Simulation summary

formula; space group; method; result
tetragonal V4GaAl4; I4/mmm; r2SCAN; density of states at the Fermi energy 0.35 per eV per atom
orthorhombic Sc6Co2Si; Immm; r2SCAN; "Co–Co nearest-neighbor distance 2.17 Å; nearest-neighbour Sc–Co distance 2.47 Å; nearest-neighbour Sc–Si distance 2.77 Å"
monoclinic BaAg2Bi2; P21/m; r2SCAN+rVV10; D(EF) with spin-orbit interaction 0.34 per eV per atom
triclinic Bi2FeGaO6; P1; r2SCAN+U; "bismuth 6s occupation number per atom 1.7; centroid of the occupied Bi 6s PDOS (E_VBM = 0) -8.36 eV; bismuth 6p occupation number per atom 1.4; centroid of the occupied Bi 6p PDOS (E_VBM = 0) -3.48 eV; iron 3d occupation number per atom 5.7; centroid of the occupied Fe 3d PDOS (E_VBM = 0) -5.40 eV"
triclinic K2Fe2SeS3; P1; r2SCAN+rVV10; theoretical energy gap 1.17 eV
orthorhombic Ba3Ag4Sn4; Immm; r2SCAN; density of states at the Fermi energy 0.47 per eV per atom
SrFeF5; P21/c; r2SCAN+U; ΔEf -3.35 eV per atom
monoclinic Nb2Mn4Ga3C3; C2/c; r2SCAN; "gallium 4p occupation number per atom 2.3; occupied Ga 4p band center relative to the Fermi level -3.87 eV; carbon 2p occupation number per atom 3.3; occupied C 2p band center relative to the Fermi level -4.81 eV"
cubic ScHfCuZn; F-43m; r2SCAN; atomic volume 17.4 Å³/atom
tetragonal Hf2WRu5B2; P4/mbm; r2SCAN; "average Hf Bader charge 1.76 e; average W Bader charge 0.73 e; average Ru Bader charge -0.70 e; average B Bader charge -0.37 e"
orthorhombic Ba3Au2Al3; Cmcm; r2SCAN; "barium 5p occupation number per atom 6.0; occupied Ba 5p band center relative to the Fermi level -14.06 eV; gold 5d occupation number per atom 9.7; occupied Au 5d band center relative to the Fermi level -5.08 eV; aluminum 3p occupation number per atom 2.7; occupied Al 3p band center relative to the Fermi level -2.01 eV"
tetragonal Li2CaSiSe4; I-42m; r2SCAN; atomic volume 22.6 Å³/atom